We ran MEAM (force field) on Mn in Im-3m and found that its energy relative to the P4132 structure is 15.26 meV/atom.